Task: estimate the rev-vdW-DF2 result for the band of the Al-N stretch of N bonded to Al and two C (one mode per cell) at the reacting site after the step Hf(NMe2)4 → Hf(NMe2)3* + NMe2* on clean AlN(10-10) slab (cell covering 0.9 square nanometres) (remark: the product may have lower forms).
Answer: mean length of the stretching bonds 1.899 Å

Q: What does GGA-PBEsol give for the band of the O-H stretch of weakly hydrogen-bonded OH bonded to Si (the higher in wavenumber of 2 such; 2 modes per cell) at the reacting site after the step O-Ru(C5H5)* + HCOOH → O-Ru(O2CH)* + CpH (earlier: RuCp2 binds at O-H and loses Cp as CpH) on Q³ α-cristobalite SiO<sub>2</sub>(101) surface (4.9 SiOH nm⁻²) (cell covering 1.6 square nanometres) (remark: the product may have lower forms)?
A: The mean length of the stretching bonds is 0.978 Å.

Q: What does r²SCAN+rVV10 give for the band of the Hf-O stretch of O bonded to Hf and three Mg (mixed with the Mg-O stretch of O bonded to Hf and three Mg; one mode per cell) at the reacting site after the step O-H* + Hf(NMe2)4 → O-Hf(NMe2)3* + HNMe2 on MgO(111) surface carrying 13.1 bridging OH groups per nm² (cell covering 0.9 square nanometres) (remark: the product may have lower forms)?
A: The mean length of the stretching bonds is 1.995 Å, the Cartesian force constant between the bond's two atoms (along the bond) is 14.1 eV/Å² and the share of the named motion in the band is 42 %.

Q: What does GGA-PBEsol give for the band of the antisymmetric Hf-O stretch of O bonded to three Hf (mixed with the antisymmetric Hf-O stretch of O bonded to two Hf; skeletal bend at Hf bonded to seven O; one mode per cell) at the reacting site after the step O-H* + O-Hf(OH)3* → (O)2Hf(OH)2* + H2O (earlier: HfCl4 binds at O-H and loses Cl as HCl, then H2O replaces the grafted group's Cl with OH, releasing HCl (three times)) on hydroxylated monoclinic HfO2(-111), with 2.3 terminal OH and 2.3 bridging OH per nm² (1.3 nm² cell) (remark: the product may have lower forms)?
A: The mean length of the stretching bonds is 1.973 Å.

Q: What does r²SCAN+rVV10 give for the band of the Si-N stretch of NH bonded to two Si (mixed with the Si-N stretch of NH2 bonded to Si; one mode per cell) at the reacting site before the step N-H* + Hf(NMe2)4 → N-Hf(NMe2)3* + HNMe2 on amorphous Si3N4 with 4.3 NH2 and 4.3 NH per nm² (1.2 nm² cell) (remark: one small patch, and a learned potential made the glass)?
A: The mean length of the stretching bonds is 1.710 Å, the Cartesian force constant between the bond's two atoms (along the bond) is 21.1 eV/Å² and the share of the named motion in the band is 57 %.

Task: estimate the r²SCAN+rVV10 result for the band of the Ti-O stretch of OH bonded to two Sr and Ti (mixed with the symmetric Sr-O stretch of OH bonded to two Sr and Ti; skeletal bend at OH bonded to two Sr and Ti; 3 modes per cell) on hydroxylated tetragonal SrTiO3(001), SrO-ended, with 3.3 OH that bridge two Sr and 3.3 lattice OH per nm² (cell covering 1.2 square nanometres) (remark: the real surface's full reconstruction is left out).
Answer: mean length of the stretching bonds 2.088 Å and Cartesian force constant between the bond's two atoms (along the bond) 1.5 eV/Å²

Q: What does rev-vdW-DF2 give for the band of the symmetric Si-Cl stretch of Cl bonded to Si (the 2nd highest in wavenumber of 3 such; one mode per cell) at the reacting site before the step O-Si(SiCl3)Cl2* + H2O → O-Si(SiCl3)Cl(OH)* + HCl (earlier: Si2Cl6 binds at O-H and loses Cl as HCl; SiCl3 = trichlorosilyl) on amorphous InGaZnO<sub>4</sub> with a surface OH density of 6.9 nm⁻² (cell covering 1.2 square nanometres) (remark: one small patch, and a learned potential made the glass)?
A: The mean length of the stretching bonds is 2.069 Å.

Task: estimate the GGA-PBEsol result for the band of the Si-Cl stretch of Cl bonded to Si (2 modes per cell) at the reacting site after the step SiH2Cl2(g) → SiH2Cl* + Cl* (at two neighbouring top atoms (bare Si and bare Si)) on otherwise H-covered Si(111) (1.2 nm² cell) (remark: the product may have lower forms).
Answer: mean length of the stretching bonds 2.079 Å

Q: What does GGA-PBEsol give for the band of the Ir-C stretch of CH2 bonded to C and Ir (mixed with the skeletal bend at CH bonded to two C, Ir and Pt; skeletal bend at C bonded to three C and Pt; one mode per cell) at the reacting site after the step Pt(MeCp)Me3 → C9H15Pt* + H* (Pt(MeCp)Me3 dissociates at a C-H bond of the ring's methyl) on bare Ir(111) (1.0 nm² cell) (remark: the product may have lower forms)?
A: The mean length of the stretching bonds is 2.120 Å.

Q: What does rev-vdW-DF2 give for the band of the O-H stretch of weakly hydrogen-bonded OH bonded to two Al (the lower in wavenumber of 2 such; one mode per cell) at the reacting site before the step O-SiMe3* + AlMe3 → O-AlMe2* + SiMe4 (earlier: SiMe3(NMe2) binds at O-H and loses NMe2 as HNMe2) on hydroxylated (0001) surface of α-Al<sub>2</sub>O<sub>3</sub> at a bridging OH coverage of 15.3 nm⁻² (cell covering 1.4 square nanometres)?
A: The mean length of the stretching bonds is 0.968 Å.

Task: estimate the r²SCAN+rVV10 result for the band of the Ru-C stretch of CH3 bonded to Al and Ru (mixed with the Al-C stretch of CH3 bonded to Al and Ru; one mode per cell) at the reacting site after the step AlMe3 → AlMe2* + Me* on clean Ru(0001) surface (cell covering 1.0 square nanometres) (remark: the product may have lower forms).
Answer: mean length of the stretching bonds 2.284 Å, Cartesian force constant between the bond's two atoms (along the bond) 3.5 eV/Å² and share of the named motion in the band 60 %

Task: estimate the r²SCAN+rVV10 result for the band of the symmetric N-C stretch of CH3 bonded to N (one mode per cell) at the reacting site before the step NMe2* + H* → HNMe2 (earlier: HNMe2 dissociates at a bond to H) on clean Mo(110) surface (cell covering 1.1 square nanometres).
Answer: mean length of the stretching bonds 1.469 Å and Cartesian force constant between the bond's two atoms (along the bond) 17.6 eV/Å²